DFT results

| compound | symmetry | system | functional | remark | average rate of phonon scattering by defects at 2 THz [ns⁻¹] | average rate of phonon scattering by defects at 3 THz [ns⁻¹] | average rate of phonon scattering by defects at 4 THz [ns⁻¹] | average rate of phonon scattering by defects at 6 THz [ns⁻¹] | average rate of phonon scattering by defects at 8 THz [ns⁻¹] | average rate of phonon scattering by defects at 12 THz [ns⁻¹] |
|---|---|---|---|---|---|---|---|---|---|---|
| 3C-SiC | F-43m | Ir on C's site, charge +1, no free-carrier scattering, 1e20 defects/cm³ | PBEsol (partly with r2SCAN force constants) + T-matrix and Boltzmann transport | the same calculation in r2SCAN missed its lab check on dopants that give free carriers; the defect's scattering is probably a little low; from a small supercell, whose images affect the defect strongly | 20 | 240 | 34 | 41 | 120 | 110 |